Calculated properties

formula	symmetry	system	functional	remark	formation energy [eV]
zinc-blende CdSe	F-43m	neutral Cd interstitial, 32-atom cell, Se-rich	DFT-r2SCAN	-	3.92
PbSi2C3	#186	neutral V_{C} (next to 4 Si), relative to the pure elements, supercell of 36 atoms	DFT-PBEsol	-	3.34
SnGe4Si7	#1	neutral Si_{i}, relative to the pure elements, supercell of 24 atoms	DFT (LDA)	doubtful: it includes the strain energy of another functional's geometry	3.16
AlBNSb	#160	neutral V_{B}, relative to the pure elements, supercell of 28 atoms	SevenNet-l3i5 (machine-learned potential)	-	-0.46
ordered Zr0.4Ti0.6	#8	neutral V_{Ti} (site 4 of 6), 30-atom simulation cell, Ti-rich chemical potentials	r2SCAN+rVV10	doubtful: it includes the strain energy of another functional's geometry	1.96
clausthalite (lead selenide)	-	neutral Se_{Pb}, 32-atom simulation cell, Se-rich chemical potentials	DFT (LDA)	doubtful: it includes the strain energy of another functional's geometry	1.42
Al6CuPt2	#164	neutral V_{Cu}, relative to the pure elements, supercell of 36 atoms	LAK	doubtful: it includes the strain energy of another functional's geometry	1.63
ordered Sn0.1Si0.4Ge0.5	#8	neutral V_{Ge} (site 5 of 5), relative to the pure elements, supercell of 30 atoms	DFT-r2SCAN	doubtful: it includes the strain energy of another functional's geometry	2.66
Y2Sc2InN5	C2/m	neutral Y-on-Sc antisite, 30-atom cell, from the pure elements	PET-OMAD-S (machine-learned potential)	-	0.46
Ta3Hf2C5	#12	neutral V_{Hf}, relative to the pure elements, supercell of 30 atoms	PET-OMat-S (machine-learned potential)	-	5.66
gallium phosphide	#166	neutral V_{Ga}, 28-atom simulation cell, P-rich chemical potentials	DFT-PBE	doubtful: it includes the strain energy of another functional's geometry	2.01
Ta8C5	#166	neutral V_{Ta} (4-fold site), 26-atom simulation cell, Ta-rich chemical potentials	DFT-PBE	-	4.16